{"compound": "Cs2Pa(BO3)2", "space_group": "R-3m", "method": "r2SCAN", "me* (DOS) [m₀]": 2.1, "Nc at 300 K [cm⁻³]": 7.7e+19, "energy separation to the next conduction band of the same spin [eV]": 0.20, "valence-band density-of-states effective mass [m₀]": 19, "effective density of states for holes at T = 300 K [cm⁻³]": 2e+21}
{"compound": "HgBeTe2", "space_group": "Pna2_1", "method": "r²SCAN+rVV10", "me* (DOS) [m₀]": 0.63, "Nc at 300 K [cm⁻³]": 1.2e+19, "energy difference between the first and second conduction bands [eV]": 0.06, "mh* [m₀]": 0.66, "valence-band density-of-states effective mass [m₀]": 0.99, "effective density of states for holes at T = 300 K [cm⁻³]": 2.5e+19}
{"compound": "SrLuCuTe3", "space_group": "Cmcm", "method": "r²SCAN+rVV10", "me* (DOS) [m₀]": 0.59, "Nc at 300 K [cm⁻³]": 1.1e+19, "energy difference between the first and second conduction bands [eV]": 0.35, "mh* [m₀]": 0.51, "valence-band density-of-states effective mass [m₀]": 0.64, "effective density of states for holes at T = 300 K [cm⁻³]": 1.3e+19}
{"compound": "MnFe3O5", "space_group": "Cmcm", "method": "r²SCAN+U", "me* (DOS) [m₀]": 14, "Nc at 300 K [cm⁻³]": 1.3e+21, "energy separation to the next conduction band of the same spin [eV]": 0.00, "mh* [m₀]": 8.4, "valence-band density-of-states effective mass [m₀]": 8.9, "effective density of states for holes at T = 300 K [cm⁻³]": 6.6e+20}
{"compound": "InVO4", "space_group": "Pnc2", "method": "r2SCAN", "me* (DOS) [m₀]": 5.1, "Nc at 300 K [cm⁻³]": 2.9e+20, "energy difference between the first and second conduction bands [eV]": 0.00, "mh* [m₀]": 3.9, "valence-band density-of-states effective mass [m₀]": 7.1, "effective density of states for holes at T = 300 K [cm⁻³]": 4.7e+20}
{"compound": "C14H18O7", "space_group": "P2_1", "method": "r²SCAN+rVV10", "me* (DOS) [m₀]": 8.9, "Nc at 300 K [cm⁻³]": 6.7e+20, "energy difference between the first and second conduction bands [eV]": 0.00, "mh* [m₀]": 27, "valence-band density-of-states effective mass [m₀]": 14, "effective density of states for holes at T = 300 K [cm⁻³]": 1.3e+21}
{"compound": "Ge2OF4", "space_group": "Cc", "method": "r²SCAN+rVV10", "me* (DOS) [m₀]": 2.1, "Nc at 300 K [cm⁻³]": 7.7e+19, "energy difference between the first and second conduction bands [eV]": 0.76, "mh* [m₀]": 6.9, "valence-band density-of-states effective mass [m₀]": 7.3, "effective density of states for holes at T = 300 K [cm⁻³]": 5e+20}
{"compound": "Mg2ZnP2", "space_group": "P3m1", "method": "r2SCAN", "me* (DOS) [m₀]": 1.0, "Nc at 300 K [cm⁻³]": 2.5e+19, "energy difference between the first and second conduction bands [eV]": 0.89, "mh* [m₀]": 0.52, "valence-band density-of-states effective mass [m₀]": 0.85, "effective density of states for holes at T = 300 K [cm⁻³]": 2e+19}
{"compound": "KTlSiSe3", "space_group": "C2/m", "method": "r²SCAN+rVV10", "me* (DOS) [m₀]": 1.6, "Nc at 300 K [cm⁻³]": 5e+19, "energy difference between the first and second conduction bands [eV]": 0.92, "mh* [m₀]": 1.1, "valence-band density-of-states effective mass [m₀]": 2.9, "effective density of states for holes at T = 300 K [cm⁻³]": 1.2e+20}
{"compound": "Fr2LiCmI6", "space_group": "Fm-3m", "method": "r²SCAN+rVV10", "me* (DOS) [m₀]": 19, "Nc at 300 K [cm⁻³]": 2.1e+21, "energy separation to the next conduction band of the same spin [eV]": 0.08, "mh* [m₀]": 1.3, "valence-band density-of-states effective mass [m₀]": 5.1, "effective density of states for holes at T = 300 K [cm⁻³]": 2.9e+20}
{"compound": "Tl2Sr3O6", "space_group": "Pbam", "method": "r2SCAN", "me* (DOS) [m₀]": 0.36, "Nc at 300 K [cm⁻³]": 5.5e+18, "energy difference between the first and second conduction bands [eV]": 0.59, "mh* [m₀]": 1.8, "valence-band density-of-states effective mass [m₀]": 2.3, "effective density of states for holes at T = 300 K [cm⁻³]": 8.8e+19}
{"compound": "NaAgZrCl6", "space_group": "P-31c", "method": "r²SCAN+rVV10", "me* (DOS) [m₀]": 11, "Nc at 300 K [cm⁻³]": 9.6e+20, "energy difference between the first and second conduction bands [eV]": 0.00, "mh* [m₀]": 16, "valence-band density-of-states effective mass [m₀]": 20, "effective density of states for holes at T = 300 K [cm⁻³]": 2.3e+21}
{"compound": "CuGaZrS3", "space_group": "Cmcm", "method": "r2SCAN", "me* (DOS) [m₀]": 4.2, "Nc at 300 K [cm⁻³]": 2.2e+20, "energy difference between the first and second conduction bands [eV]": 0.00, "mh* [m₀]": 0.43, "valence-band density-of-states effective mass [m₀]": 0.43, "effective density of states for holes at T = 300 K [cm⁻³]": 7e+18}
{"compound": "Ba2CuCr2F14", "space_group": "C2/c", "method": "r²SCAN+U", "me* (DOS) [m₀]": 11, "Nc at 300 K [cm⁻³]": 9.2e+20, "energy separation to the next conduction band of the same spin [eV]": 0.00, "energy distance to the bottom of the conduction band of opposite spin [eV]": 2.01, "valence-band density-of-states effective mass [m₀]": 13, "effective density of states for holes at T = 300 K [cm⁻³]": 1.1e+21}
{"compound": "AgCr2O6", "space_group": "P-1", "method": "r²SCAN+U", "me* (DOS) [m₀]": 5.1, "Nc at 300 K [cm⁻³]": 2.9e+20, "energy separation to the next conduction band of the same spin [eV]": 0.01, "energy distance to the bottom of the conduction band of opposite spin [eV]": 0.23, "mh* [m₀]": 3.3, "valence-band density-of-states effective mass [m₀]": 3.6}
{"compound": "LaHfSbO6", "space_group": "P-31c", "method": "r2SCAN", "me* (DOS) [m₀]": 0.72, "Nc at 300 K [cm⁻³]": 1.5e+19, "energy difference between the first and second conduction bands [eV]": 0.09, "mh* [m₀]": 5.3, "valence-band density-of-states effective mass [m₀]": 7.9, "effective density of states for holes at T = 300 K [cm⁻³]": 5.6e+20}